Calculated properties

Crystal & Symmetry & System & Theory & Remark & Phonon mean free path at 50% cumulative thermal conductivity [nm] \\
\hline
Ga1 In1 O4 Zn1 & R3m & nitrogen on the oxygen site, ordered supercell, O site with 3 Ga + 1 Zn neighbours, neutral, 1 unpaired electron, 1×10²⁰ cm⁻³, 300 K, RTA & r2SCAN + T-matrix and Boltzmann transport & this method missed its lab check; leaves out scattering by the defect's spin or reorientation; the real, disordered material conducts heat much less well & 150 \\